First-principles data

D019 SnNi3; WC (remark: doubtful: it includes the strain energy of another functional's geometry); E_f -0.1 eV atom⁻¹ [experimental value: formation enthalpy -24.6 kcal/mol (MgCd3 type, 298 K)]
Ga4N3P (space group Pm), C_N center (site 3 of 3), 1 out of 12; vdW-DF2 (remark: doubtful: it includes the strain energy of another functional's geometry); substitutional energy 1.7 eV
Ga3InN2Sb2 (space group C2); HSE06 hybrid DFT; E_f 0.0 eV atom⁻¹
Al6Au2Ba2Si3 (space group I4mm), neutral V_Si center (site 2 of 3), 26-atom host supercell, chemical potentials taken from the elemental phases; GGA-PBEsol; E_f 1.0 eV
ordered Ba0.5Sr0.5Al (space group Cmcm); GGA-PBEsol; E_f -0.2 eV atom⁻¹
HfZrSn2Se8 (space group P-3m1), I substituting for Se (site 2 of 4), 1 in 24; r²SCAN+D3(BJ) (remark: doubtful); theoretical largest energy gap near the Fermi level 0.329 eV
Al5ScN6 (space group P-4m2), neutral H_i center, 48-atom host supercell, chemical potentials taken from the elemental phases; r2SCAN meta-GGA; E_f 1.9 eV
Ir5Ca2B4 (space group Fmmm); r2SCAN meta-GGA; unit-cell parameter a 5.497 Å; unit cell dimension b 9.820 Å; c 11.27 Å